Ag8Ga (I4/mmm)
functional: GFN1-xTB (tight binding)
volume: 18.7 Å³/atom

Cs2KHSe2O8 (C2/m)
functional: r2SCAN meta-GGA
formation energy: -1.38 eV/atom